DFT (r2SCAN) gives CaLaCuGe3 in Fmmm a bare intraband plasma frequency ħω_p of 3.15 eV, a lowest of the three principal unscreened plasma energies of 2.14 eV, a lowest plasmon frequency of 13.90 eV, a solar absorptance α_s (opaque) of 52 %, a visible light transmission (VLT) through a 10 nm film of 25 % and a hyperbolic bandwidth of 0.00 eV.